DFT results

interstitial F in amorphous In-Zn oxide (In:Zn = 2:1), at a site where it rests at charge -1 as a fluoride ion, with F bonded to In at 2.08 Å, In at 2.12 Å, Fermi level at the conduction band minimum, against ½F2 by HISS (remark: a learned potential made the glass; not checked against measurements; one site in one model) -> defect formation energy E^f[X^q] for q = -1 -3.89 eV
Ti(N(CH3)2)(NH3)Cp adsorbed on N/Ti-terminated TiN(100) by optB88-vdW//rev-vdW-DF2 (remark: the same calculation in rev-vdW-DF2 missed its lab check) -> formation energy w.r.t. Ti(s) + CH$_{4}$(g) + NH$_{3}$(g) + H$_{2}$(g) 4.15 eV
CH3CH2CH2CH adsorbed on Si-terminated NbSi2(10-12) by r2SCAN+rVV10//rev-vdW-DF2 (remark: the same calculation in rev-vdW-DF2 missed its lab check) -> formation energy relative to CH$_{4}$(g) and H$_{2}$(g) 2.46 eV
Ni(CH2CHCH2) adsorbed on Ni-terminated δ-Ni2Si(100) (axes b < a < c) by rev-vdW-DF2 (remark: this method missed its lab check) -> formation energy, ΔE$_{form}$, using solid Ni, CH$_{4}$ gas and H$_{2}$ gas as references 1.98 eV
interstitial hydrogen in amorphous indium gallium zinc oxide (In:Ga:Zn = 1:1:4), mean over 4 sites with 1 Ga + 2 Zn around the hydroxyl's O, Fermi level at the conduction band minimum, against ½H2 by HSE06 hybrid DFT (remark: a learned potential made the glass; not checked against measurements) -> defect formation energy E^f[X^q] for q = +1 -0.63 eV
MoBr2 adsorbed on Si-terminated Mo5Si3(110) by optB88-vdW//rev-vdW-DF2 (remark: the same calculation in rev-vdW-DF2 missed its lab check) -> formation energy, ΔE$_{form}$, using solid Mo, HBr gas and H$_{2}$ gas as references -3.04 eV
interstitial Cl in amorphous InGaZnO$_{4}$ (cooling rate of 3 × 10¹² K/s), at a site where it rests at charge -1 as a chloride ion, with Cl bonded to Ga at 2.56 Å, Zn at 2.78 Å, Zn at 2.79 Å, Fermi level at the conduction band minimum, against ½Cl2 by r2SCAN meta-GGA (remark: a learned potential made the glass; not checked against measurements; one site in one model) -> defect formation energy E^f[X^q] for q = -1 -0.78 eV
vacant O site near the boundary between non-crystalline SiO$_{2}$ and non-crystalline InGaZnO$_{4}$ (model 2), 1.8 Å into the amorphous SiO2 from interface 2, at a site bonded to 1 In + 1 Si, Fermi level at the VBM of amorphous InGaZnO4, against O2 molecules by HSE06 hybrid DFT (remark: one site in one model; not checked against measurements) -> E^f (q = +1) 2.22 eV, E^f (q = 0) 4.42 eV
cyclo-C(CCH)CCHCHCH adsorbed on Rh(211) by optB88-vdW//rev-vdW-DF2 (remark: the same calculation in rev-vdW-DF2 missed its lab check) -> formation energy relative to CH$_{4}$(g) and H$_{2}$(g) 6.70 eV
an interstitial O2 molecule in amorphous In-Zn oxide (In:Zn = 1:5), at a site beside a void where it rests at charge 0 as a triplet O2 molecule, with O bonded to no metal, and O bonded to Zn at 2.27 Å, Fermi level at the conduction band minimum, against O2 gas by HSE06 hybrid DFT (remark: a learned potential made the glass; not checked against measurements, and a related check on crystals missed; without dispersion; one site in one model) -> defect formation energy E^f[X^q] for q = 0 1.77 eV, defect formation energy E^f[X^q] for q = -1 0.86 eV, defect formation energy E^f[X^q] for q = -2 -0.11 eV
atomic O adsorbed on Ni(111) by RPBE//rev-vdW-DF2 (remark: the same calculation in rev-vdW-DF2 missed its lab check) -> formation energy relative to H$_{2}$O(g) and H$_{2}$(g) 0.36 eV
SiCl adsorbed on Mo(321) by r2SCAN+rVV10//rev-vdW-DF2 (remark: the same calculation in rev-vdW-DF2 missed its lab check; some starts fell apart, so it may be short-lived) -> ΔE$_{f}$ (vs. SiH$_{4}$(g), HCl(g), H$_{2}$(g)) -2.99 eV
acac adsorbed on Co/Si-terminated CoSi(100) precovered with 15.4 Si per nm², 1.56 nm² cell, acac: acetylacetonate by r2SCAN+rVV10//rev-vdW-DF2 (remark: the same calculation in rev-vdW-DF2 missed its lab check on clean surfaces; the surface itself rearranges; an adsorbed state may be short-lived; the layer is metastable; the slab's lower magnetic state isn't used) -> ΔE$_{f}$ (vs. CH$_{4}$(g), H$_{2}$O(g), H$_{2}$(g)) 4.31 eV
cyclo[CH(SiCl2)CHCHCHCH] adsorbed on Si-terminated C49-TiSi2(021) (axes a < c < b) by rev-vdW-DF2 (remark: this method missed its lab check) -> formation energy referenced to gas-phase HCl, SiH$_{4}$, CH$_{4}$ and H$_{2}$ 2.90 eV
nitrogen adatom on NH-precovered ruthenium (0001) (9.8 × 10¹⁴ NH per cm²), 1.02 nm² cell by r2SCAN+rVV10//rev-vdW-DF2 (remark: the same calculation in rev-vdW-DF2 missed its lab check on clean surfaces) -> formation energy relative to NH$_{3}$(g) and H$_{2}$(g) 0.88 eV, coverage-induced change in adsorption energy from the clean surface (positive if weaker) 1.26 eV
BC on Si-terminated tetragonal MoSi$_{2}$(112) by r2SCAN+rVV10//rev-vdW-DF2 (remark: the same calculation in rev-vdW-DF2 missed its lab check) -> ΔE$_{f}$ (vs. BH$_{3}$(g), CH$_{4}$(g), H$_{2}$(g)) 1.03 eV
interstitial O in amorphous In-Ga-Zn oxide (In:Ga:Zn = 1:2:1), at a site where it rests at charge 0 as a peroxide ion, with O bonded to Ga at 1.87 Å, Zn at 2.22 Å, and O bonded to Zn at 1.96 Å, In at 2.15 Å, Fermi level at the conduction band minimum, against ½O2 by HISS (remark: a learned potential made the glass; not checked against measurements, and a related check on crystals missed; one site in one model) -> defect formation energy E^f[X^q] for q = 0 1.03 eV, defect formation energy E^f[X^q] for q = -2 -1.82 eV
Nb (Im-3m), neutral Nb vacancy by PBEsol on r2SCAN geometries (remark: not checked against measurements) -> energy of formation 2.86 eV
SiClCH2CHCH2 on Ni/Si-terminated NiSi(111) by RPBE//rev-vdW-DF2 (remark: the same calculation in rev-vdW-DF2 missed its lab check; the surface itself rearranges) -> formation energy referenced to gas-phase CH$_{4}$, SiH$_{4}$, HCl and H$_{2}$ 1.56 eV
Ta(CH$_{3}$O)$_{4}$ adsorbed on the (110) facet of Al$_{3}$Ta with Al as the terminating layer by optB88-vdW//rev-vdW-DF2 (remark: the same calculation in rev-vdW-DF2 missed its lab check) -> formation energy w.r.t. Ta(s) + CH$_{4}$(g) + H$_{2}$O(g) + H$_{2}$(g) -1.65 eV
cyclo-CCHCHCHCH adsorbed on Ir(211) by rev-vdW-DF2 (remark: this method missed its lab check) -> formation energy relative to CH$_{4}$(g) and H$_{2}$(g) 4.02 eV
near-interface oxygen vacancy in a-HfO$_{2}$/a-In$_{2}$O$_{3}$, 4.2 Å into the amorphous In2O3 from interface 2, at a site bonded to 4 In, Fermi level at the VBM of amorphous In2O3, against O2 molecules by HSE06 hybrid DFT (remark: one site in one model; not converged with the cell's size; not checked against measurements) -> E^f (q = 0) 3.24 eV
CH$_{3}$N(CH$_{3}$)CH$_{2}$C(CH$_{2}$)O on Cu(111) by r2SCAN+rVV10//rev-vdW-DF2 (remark: the same calculation in rev-vdW-DF2 missed its lab check) -> formation energy referenced to gas-phase CH$_{4}$, H$_{2}$O, NH$_{3}$ and H$_{2}$ 5.14 eV
substitutional F on the O site in amorphous In-Zn-O (In:Zn = 1:2), at an O site originally bonded to Zn at 1.96 Å, Zn at 2.03 Å, In at 2.06 Å, In at 2.46 Å, Fermi level at the conduction band minimum, against ½F2 and ½O2 by HISS (remark: a learned potential made the glass; not checked against measurements; one site in one model) -> defect formation energy E^f[X^q] for q = +1 -1.31 eV, defect formation energy E^f[X^q] for q = -1 -0.32 eV